Crystal; Space group; Theory; Average volume of lanthanum atoms by Bader partitioning [Å³]; Average volume of magnesium atoms by Bader partitioning [Å³]; Average volume of nickel atoms by Bader partitioning [Å³]; Average volume of zinc atoms by Bader partitioning [Å³]
Zn2Ni2MgLa; P-3m1; r²SCAN; 23.5; 5.7; 19.9; 18.4